First-principles data

When Ba4SrNb3O12 [Im-3m] is calculated with r2SCAN meta-GGA, the states at the Fermi level per eV per atom of its element (Ba 5d) is 0.053, the states at the Fermi level per eV per atom of its element (Sr 4d) is 0.12, the states at the Fermi level per eV per atom of its element (Nb 4d) is 1.30 and the states at the Fermi level per eV per atom of its element (O 2p) is 0.079.
When Mo2NbV2 [No. 166] is calculated with r2SCAN meta-GGA, the states at the Fermi level per eV per atom of its element (Nb 4d) is 0.50, the states at the Fermi level per eV per atom of its element (V 3d) is 0.95 and the states at the Fermi level per eV per atom of its element (Mo 4d) is 0.33.
When Mn2MoP4W [No. 187] is calculated with r2SCAN meta-GGA, the states at the Fermi level per eV per atom of its element (W 5d) is 0.48, the states at the Fermi level per eV per atom of its element (Mo 4d) is 0.51, the states at the Fermi level per eV per atom of its element (Mn 3d) is 0.85 and the states at the Fermi level per eV per atom of its element (P 3p) is 0.11.
We ran r2SCAN meta-GGA on CaMg2Au4Al [R-3m] and found that its states at the Fermi level per eV per atom of its element (Ca 3d) is 0.50, its states at the Fermi level per eV per atom of its element (Au 5d) is 0.064 and its states at the Fermi level per eV per atom of its element (Al 3p) is 0.48.